Calculations on Co diffusion by exchange with a vacancy in tantalum hemicarbide (Ta2C) in No. 164 (on the Ta sublattice, in a pair with one Ta vacancy) with RPBE on r²SCAN geometries yield a Co magnetic moment in the lowest-energy configuration of 0.0 μ_B.
Calculations on nickel monosilicide (NiSi) in No. 59 (with b the longer of the a and b axes) with RPBE + Boltzmann transport (remark: the same calculation in r2SCAN missed its lab check) yield a phonon-limited electron mean free path at 295 K along the a axis, calculated as ρλ divided by the phonon-limited resistivity of 10.8 nm, an EMFP at 295 K, ∥ b (ρλ product / phonon-limited resistivity) of 12.5 nm, a λc at 295 K, electron mean free path from (ρλ)_c/ρph,c of 13.9 nm, a λe along a (current-weighted, T = 295 K) of 12.2 nm, a current-weighted electron mean free path along the b axis at 295 K of 14.0 nm and a current-weighted electron MFP along c at 295 K of 14.9 nm.
With unimolecular rate theory on CCSD(T)//PBE0-D3(BJ), we obtain for gaseous SiCl3OCH3 (10 Pa in 100 Pa of N2) (remark: the same calculation in ωB97M-V missed its lab check on main-group rates) a log₁₀ of the overall single-step unimolecular decomposition rate (s⁻¹) at 100 °C of -36.1, a log₁₀ of the overall single-step unimolecular decomposition rate (s⁻¹) at 200 °C of -25.7, a log₁₀ of the overall single-step unimolecular decomposition rate (s⁻¹) at 300 °C of -18.6, a log₁₀ of the overall single-step unimolecular decomposition rate (s⁻¹) at 400 °C of -13.3 and a decomposition temperature at a total one-step unimolecular rate of 0.01 s⁻¹ of 770 °C.
Calculations on a Zn atom (bonded to 4 O at 1.94 to 2.05 Å) in amorphous 2:1:1 indium-gallium-zinc oxide (quenched structure 6, no defects) with HSE06 on r²SCAN geometries (remark: such values missed their lab check; a learned potential made the glass; the sign means little, as η is near 1) yield a ⁶⁷Zn C_Q of -22.7 MHz.
Calculations on Be-substituted polar orthorhombic Hf0.5Zr0.5O2 with Be on 3.12% of cation sites and 1.56% of the O sites vacant to compensate it (stress-free, one Zr16Hf15BeO63 SQS, homogeneous ferroelectric reversal, oxygen shifting across the cation planes via the Pbcm phase) with HSE06 on r²SCAN+rVV10 geometries (remark: not checked against measurements) yield an energy barrier for polarization reversal of 172.3 meV per formula unit.
Calculations on a freestanding 0.61-nm-thick (111)-oriented thin film of cobalt disilicide (CoSi2) in No. 225 (6 atomic planes, both surfaces ending in Si 0.77 Å above the adjacent Co plane as cut, ordered F overlayer adsorbed on the upper surface at a coverage of 8.2 atoms nm⁻²) with PBEsol on rescaled r²SCAN geometries yield a Fermi-level DOS normalized per conductor atom of 0.293 states/(eV atom).
With PBEsol (partly with r²SCAN force constants) + T-matrix and Boltzmann transport, we obtain for a La dopant on an Al site (La_{Al}) in aluminum arsenide (AlAs) (with 1 × 10²⁰ cm⁻³ of charge-neutral defects) (remark: the same calculation in r2SCAN missed its lab check; from a small supercell, whose images affect the defect strongly) a κph at T = 200 K of 26.4 W/m-K, a κph at T = 400 K of 17.6 W/m-K and a κph at T = 600 K of 13.2 W/m-K.
With r²SCAN+rVV10, we obtain for the etch step (*O)GeF3 + HCl(g) → *OH + GeClF3(g) (HCl breaking the last Ge-O back bond; once the site has reacted with 2 HF; Ge in place of the reacting Si atom; the site also has a dative bond to *OH) on α-cristobalite SiO2(101) surface with 4.9 single silanols/nm² (1.63 nm² surface cell) (remark: this method missed its lab check on barriers) an activation energy Ea with respect to the adsorbed reactant state of 0.94 eV, a ΔE‡ measured from the separated reactants of 0.52 eV and a reverse barrier height measured from the adsorbed product state of 1.03 eV.
With LAK on r²SCAN geometries, we obtain for a Ga atom (neighbours O at 1.79, 1.89 and 1.90 Å; H at 1.62 Å; nearest metal Zn at 3.10 Å; 1.62 Å from the defect) at an O vacancy holding two H (charge 0; as two H on metals; the missing O was bonded to 1 Ga and 3 Zn; nearest metals Ga at 1.9 Å, Zn at 2.0 Å, Zn at 2.0 Å, Zn at 2.3 Å and Ga at 3.4 Å) in amorphous 1:3:6 indium-gallium-zinc oxide (remark: such values missed their lab check; a learned potential made the glass; the sign means little, as η is near 1) a ⁷¹Ga quadrupole coupling C_Q (eQV_zz/h) of -14.5 MHz and a quadrupole asymmetry parameter η of 0.94.
With transition-state theory with Eckart tunneling on PW6B95-D3(BJ)//ωB97X-D3(BJ), we obtain for the gas-phase reaction CoCp(CO)2 + Si(NH2)4 → Co(NH2)(CO)2 + Si(NH2)3(cyclo[CHCHCHCHCH]) (second reactant: a molecular model of an amino group; surface modeled: silicon nitride) (remark: not checked against measurements; another of the model's groups binds in the highest saddle, which may lie too low; needs a change of spin, so may be far slower) a log10 of the triplet-channel high-pressure limiting rate coefficient in cm³ molecule⁻¹ s⁻¹ at 100 °C of -37.1, a log10 of the triplet-channel high-pressure limiting rate coefficient in cm³ molecule⁻¹ s⁻¹ at 200 °C of -31.7, a log10 of the triplet-channel high-pressure limiting rate coefficient in cm³ molecule⁻¹ s⁻¹ at 300 °C of -28.8 and a log10 of the triplet-channel high-pressure limiting rate coefficient in cm³ molecule⁻¹ s⁻¹ at 400 °C of -26.7.
With PBEsol (partly with r²SCAN force constants) + T-matrix and Boltzmann transport, we obtain for Pt on Al's site in wurtzite AlN in P63mc (neutral, 3 unpaired electrons, 1e20 defects/cm³) (remark: the same calculation in r2SCAN missed its lab check; leaves out scattering by the defect's spin or reorientation) an average rate of phonon scattering by defects at 2 THz of 970 ns⁻¹, an average rate of phonon scattering by defects at 3 THz of 38 ns⁻¹, an average rate of phonon scattering by defects at 4 THz of 30 ns⁻¹, an average rate of phonon scattering by defects at 6 THz of 55 ns⁻¹, an average rate of phonon scattering by defects at 8 THz of 97 ns⁻¹ and an average rate of phonon scattering by defects at 12 THz of 110 ns⁻¹.
With HSE06 on r²SCAN geometries, we obtain for an O atom (bonded to 1 In and 2 Ga; 2.55 Å from the defect) at an O vacancy holding two H (charge 0; as two H on metals; the missing O was bonded to 3 In and 1 Zn; nearest metals Zn at 1.9 Å, In at 2.2 Å, In at 2.2 Å, In at 2.3 Å and Ga at 3.1 Å) in amorphous InGaZnO4 quenched at 3 K/ps (remark: such values missed their lab check; a learned potential made the glass) a ¹⁷O quadrupolar coupling constant C_Q of 5.74 MHz.